{"formula": "substrate-free HfO2 film with a thickness of 5 cation layers, cut parallel to the (111) plane of the polar Pca21 crystal", "case": "polar axis c, with 3 HCl taken up on each face per 45 Å² cell", "xc": "r2SCAN+rVV10", "remark": "not checked against measurements", "polar displacement in the middle of the film as a fraction of the bulk value, along the bulk displacement direction [%]": 76, "absolute in-plane polar displacement of the cations with respect to the anions at mid-film [angstrom]": 0.216, "polar displacement Δz (cation minus anion) in the central layers of the slab, toward the positive surface [angstrom]": 0.072}